hexagonal GaP, under biaxial strain of -0.5% in the (0001) plane by PBE+D4 -> directional harmonic mean hole mass ⟨1/mh*⟩⁻¹ 0.269 m_0, E_strained − E_unstrained 0.719 meV per atom, mean biaxial stress (tension positive) -1.034 GPa; vs observed: unstrained GaP (F-43m): hole mass 0.5 m_e (mean value)